First-principles data

| formula | space group | case | theory | remark | result |
|---|---|---|---|---|---|
| reaction Co(CH3C(CH2)CH3)Cl* → CoCl* + CH3C(CH2)CH3* on Al/Co-terminated CoAl(110) | - | - | RPBE//rev-vdW-DF2 | the saddle has no imaginary mode on a rigid slab; the program warned about an electronic state | activation barrier from the adsorbed reactant 0.88 eV |
| breakdown of CCHCHCC already adsorbed on ruthenium (10-15) into CHCC* and CHC* | - | - | harmonic transition-state theory on RPBE//rev-vdW-DF2 | - | log10 of the forward rate constant in s⁻¹ (200 °C) 2.8; log10 of the forward rate constant in s⁻¹ (300 °C) 4.6; log10 of the forward rate constant in s⁻¹ (400 °C) 5.9; log10 of the backward rate constant in s⁻¹ (300 °C, per site at unit coverages) 2.3 |
| a-Al2O3 functionalized with OH at 7.2 groups/nm² | - | O atom (bonded to H and C, and to Al of the surface) of intact adsorbed EtOH, coverage 0.90 per nm² | HSE06 ΔSCF on r2SCAN+rVV10 geometries | not checked against measurements; one small patch, and a learned potential made the glass; the surface is metastable, as it has a lower form | core-level O 1s binding-energy shift (relative to O bonded to H and C in gaseous EtOH) 0.97 eV |
| the gas-phase dissociation RuBr2(CO)2⁻ → RuBr2(CO)⁻ + CO | - | - | ωB97M-V//ωB97X-D3(BJ) | not checked against measurements | dissociation energy at 0 K 1.50 eV |
| a-InGaZnO (In:Ga:Zn = 1:4:1) | - | Ga atom (bonded to 5 O; to 4 O without the defect; 3.48 Å from the defect) at interstitial H (charge -1; as H on metal; nearest metals Ga at 1.6 Å, Ga at 2.2 Å, Ga at 3.2 Å, Ga at 3.3 Å and In at 3.4 Å) | DFT (r2SCAN) | not checked against measurements; a learned potential made the glass; usually not the lowest form at this charge; includes a lasting rearrangement of the glass; without the cell's charged background, about 0.2 eV higher per unit of positive charge; with the core hole its sign may differ | initial-state Ga 1s binding-energy shift (relative to its element's mean in the defect-free film) 0.12 eV; initial-state Ga 1s binding-energy shift (relative to the same atom without the defect) 0.00 eV |
| a-InGaZnO (In:Ga:Zn = 1:3:2) | - | O atom (bonded to 1 In, 1 Ga and 1 Zn; 2.15 Å from the defect) at an O vacancy (charge +2; the missing O was bonded to 3 Ga; nearest metals Ga at 1.7 Å, Ga at 1.9 Å, Zn at 3.1 Å, Zn at 3.3 Å and Ga at 3.4 Å) | LAK on r2SCAN geometries | such values missed their lab check; a learned potential made the glass; includes a lasting rearrangement of the glass; the sign means little, as η is near 1 | quadrupole coupling C_Q of ¹⁷O 4.82 MHz |
| (B, Lu)-codoped w-AlN with B on 16.7% and Lu on 16.7% of cation sites | - | stress-free, one quasi-random Al32B8Lu8N48 cell, single domain | hybrid DFT (HSE06) | not checked against measurements | piezoelectric constant e33 1.75 C/m²; piezoelectric constant e31 -0.69 C/m²; piezoelectric constant e15 -0.24 C/m²; piezoelectric constant e31,f of a clamped film -1.43 C/m² |
| a-InGaZnO4 (cooling rate 270 K/ps) | - | O atom (neighbours Ga at 1.82 Å (which has 4 O), Zn at 1.95 Å (4 O), In at 2.09 Å (3 O); 2.6 Å from the defect) at an O vacancy (charge 0; the missing O was bonded to 1 In and 3 Zn; nearest metals In at 1.4 Å, Zn at 1.7 Å, Zn at 2.1 Å, Zn at 2.4 Å and Ga at 3.7 Å) | LAK on r2SCAN geometries | such values missed their lab check; a learned potential made the glass; the sign means little, as η is near 1 | quadrupole coupling C_Q of ¹⁷O -5.10 MHz; field-gradient asymmetry η 0.92 |
| Si | - | substitutional Nb impurity (Nb_Si), charge 0, spin 1/2, about D2d symmetry | DD-PBE0 on HSE06 geometries | - | net spin on all the Nb atoms 0.75 electrons; net spin on all the Si atoms 0.25 electrons |
| CoSi | P213, No. 198 | - | RPBE on rescaled r2SCAN geometries | not checked against measurements | bulk ballistic conductance per area at 300 K (along [111]) 0.0771 ×10¹⁵ S/m² |
| Au | Fm-3m, No. 225 | free-standing [100] nanowire (d = 1.56 nm), 45 atoms per repeat | PBEsol on rescaled r2SCAN geometries | - | density of states at the Fermi level 0.255 states/(eV atom) |
| bare Si(100), with buckled dimers (p(2×2)) versus amorphous Si3N4 with 4.3 NH2 and 4.3 NH per nm² | - | initial uptake of SiH3Cl with no inhibitor, precursor at 10 Pa | transition-state theory on rev-vdW-DF2//r2SCAN+rVV10 (no better than guessing on published processes) | this method missed its lab check on sticking probabilities; first steps on ideal surfaces, not a film's selectivity; one patch of a glass that a learned potential made; the limits are for a further step that takes 1 s or no time; the slab has a lower form; this approach missed its lab check on selectivity | lower limit of log10 of the uptake rate on bare Si over that on Si3N4 (600 °C) 0.3; upper limit of log10 of the uptake rate on bare Si over that on Si3N4 (600 °C) 1.4 |
| gaseous MoO2Cl2(SMe2) | - | name: dichloro(dimethyl sulfide)dioxomolybdenum | binary-encounter-Bethe (BEB) theory on Hartree-Fock orbitals with an ωB97M-V threshold | not checked against measurements; Hartree-Fock's electronic state may differ from DFT's | electron-impact ionization rate coefficient (Maxwellian electrons, kT = 2 eV) 2.8e-16 m³/s; electron-impact ionization rate coefficient (Maxwellian electrons, kT = 3 eV) 2.8e-15 m³/s; electron-impact ionization rate coefficient (Maxwellian electrons, kT = 5 eV) 2.1e-14 m³/s; electron-impact ionization rate coefficient (Maxwellian electrons, kT = 10 eV) 1.3e-13 m³/s |
| wurtzite AlN with 33.3% Sc on the cation sublattice | - | (0001) film at +2% biaxial strain, one quasi-random Al32Sc16N48 cell, uniform polarization reversal through the layered hexagonal structure | DFT (LDA) | not checked against measurements | switching barrier 66.2 meV per formula unit; energy of the reversed state relative to the start, with the dopants left in place 1.4 meV per formula unit |
| an O vacancy in amorphous In2O3 | - | 180-atom sample no. 4 | HSE06 (relaxed in HSE06) | a learned potential made the glass; not checked against measurements | long-range migration barrier from the deepest site (charge +2) 1.19 eV |
| Si-N hydrolysis step in acidic wet etching of SiCN (modeled by the Si(NH2)3-N(CH3)2 cluster) with aqueous H3O⁺ | - | 3 further explicit waters, etchant at 1 mol/L, associative path | PBE0-D3(BJ)/SMD//B3LYP-D4 | this method missed its lab check; probably overstates the barrier, as another protonated group would leave first; ωB97M-V's Si-N barriers are far below those from measured etch rates | Gibbs energy barrier at 25 °C (largest rise from the reactants or any minimum reached first) 34.8 kJ/mol; log10 of the Eyring rate per bond in s⁻¹ (25 °C, 1 mol/L of etchant) 6.7 |